## BaSr2PdBO2N [P4/nmm], (001) surface
r2SCAN+rVV10 results
work function: 1.9 eV

## PdPtIn2 [Fm-3m], (111) surface
r2SCAN+rVV10 results
work function: 4.5 eV

## orthorhombic Pt₃Si, (010)-oriented surface
r²SCAN results
work function: 5.2 eV

## RhSe2 [Pnma], (001) surface
r²SCAN results
work function: 5.3 eV

## TiGaAlGe [P4/nmm], (113)-oriented surface
LDA results
work function: 4.5 eV

## HfMoC₂ [P6₃/mmc], (112̄8)-oriented surface
r²SCAN results
work function: 3.7 eV

## MAX-phase Nb₂GeC, (101̄2)-oriented surface
r2SCAN+rVV10 results
work function: 3.8 eV

## Ta₆NiRh [Pm3̄], (111)-oriented surface, no spin
r²SCAN results
work function: 3.9 eV

## Au₇Hg [I4/mmm], (114)-oriented surface
r²SCAN results
work function: 5.0 eV

## RuOs₃P₈ [P2/m], (120)-oriented surface
r²SCAN results
work function: 5.0 eV

## Ta₂NbBi [P4/nmm], (001)-oriented surface
r²SCAN results
work function: 4.0 eV

## YScRu₂ [Fm3̄m], (311)-oriented surface
r²SCAN results
work function: 3.2 eV

## ZnAl₃ [Pm3̄m], (221)-oriented surface
r²SCAN results
work function: 4.1 eV

## SrCu₂Ge₂ [I4/mmm], (112)-oriented surface
r²SCAN results
work function: 4.0 eV

## NiPb [P4/nmm], (111)-oriented surface, no spin
r²SCAN results
work function: 3.8 eV

## CsRbPtGe₂ [P1̄], (010)-oriented surface
r2SCAN+rVV10 results
work function: 1.5 eV

## ScRhTe [P6₃mc], (101̄0)-oriented surface
r²SCAN results
work function: 3.7 eV

## Ti₆O [P3̄1c], (112̄4)-oriented surface
r²SCAN results
work function: 3.5 eV

## AlRuO4 [Cmmm], (010) surface
r²SCAN results
work function: 7.0 eV

## CaLa₄O₆ [C2/m], (111)-oriented surface
r²SCAN results
work function: 2.5 eV

## YMg₅ [P2₁/m], (013)-oriented surface
r²SCAN results
work function: 3.6 eV

## Zr2RhB6 [Pbam], (231) surface
r²SCAN results
work function: 4.3 eV

## BaLaSe₂ [R3̄m], (101̄7)-oriented surface
r²SCAN results
work function: 2.5 eV

## Re₃Co [P6₃/mmc], (202̄1)-oriented surface
r²SCAN results
work function: 5.1 eV

## V₆WRu [I4/mmm], (104)-oriented surface
r²SCAN results
work function: 4.0 eV

## Ni4Pt7 [P-1], (20-1) surface
r²SCAN results
work function: 5.2 eV

## Co₅AlTe₂ [I4/mmm], (001)-oriented surface
r²SCAN results
work function: 4.7 eV

## Zr₂TeI₂ [R3m], (0001)-oriented surface
r2SCAN+rVV10 results
work function: 3.4 eV

## Li₃Cu₄O₈ [P1̄], (100)-oriented surface
r²SCAN results
work function: 6.2 eV

## Sr4Mg3 [I4/mmm], (110) surface
r²SCAN results
work function: 2.8 eV

## Pt₃Ga₂Si₄ [C2/m], (111̄)-oriented surface
r²SCAN results
work function: 4.9 eV

## NiAs-type IrSb, (202̄1)-oriented surface
r²SCAN results
work function: 4.7 eV